Calculated properties

formula & symmetry & method & result \\
\hline
ZnMn₂Se₃ & Imm2 & hybrid DFT (HSE06) & calculated E_g^dir 2.94 eV \\
CaHgSn & P63mc & hybrid DFT (HSE06) & calculated energy band gap 0.0 eV \\